Simulation summary

An O atom (bonded to 2 In and 2 Zn; 3.95 Å from the defect) at interstitial H (charge -1; as a hydroxyl; nearest metals Zn at 2.4 Å, Zn at 2.5 Å, Zn at 2.6 Å, In at 3.3 Å and Ga at 3.4 Å) in low-density amorphous InGaZnO4 (5.53 g/cm³) was studied in LAK on r²SCAN geometries (remark: such values missed their lab check; a learned potential made the glass; it may ionize in a larger cell; metals trap two of the electrons, and in HSE06 such forms are almost never as stable as charge +1; includes a lasting rearrangement of the glass), where its quadrupole coupling C_Q of ¹⁷O equals 1.67 MHz.